* reaction Cu(acac)2* → Cu(acac)* + acac* on Al-terminated θ-CuAl2(001) precovered with 10.9 O per nm², 1.83 nm² cell, acac: acetylacetonate: harmonic transition-state theory on rev-vdW-DF2 (remark: this method missed its lab check on clean surfaces' barriers; the surface itself rearranges; a bond is so stretched that an adsorbate may be little more than its pieces; the layer rearranges into a higher form than its reference, and a lower one may exist; an adsorbed state may be short-lived; the layer has a lower arrangement that the search missed; counts from the reactant's rearranged layer; the top may be too high, as its layer is in a higher form than the reactant's; only an estimate, as no saddle converged; further bonds break past the saddle) log10 of the backward rate constant in site⁻¹ s⁻¹ at 300 °C and unit coverages -4.4